Calculated properties

Compound & Symmetry & Case & Functional & Density of states N(E) averaged over approximately E_F ± 0.4 eV [states/eV per atom] \\
\hline
Hf2Si & I4/mcm, no. 140 & Ni_Hf center, 25% Ni & DFT (r2SCAN) & 0.667 \\
Sc3AsS & P21/m, no. 11 & - & HISS & 0.411 \\
ZnCoRh2Sc4 & R-3m, no. 166 & - & hybrid DFT (HSE06) & 0.403 \\
delta-Ni2Al3 & - & As_Al center (11-fold site), 1 in 18 & HSE12 & 0.182 \\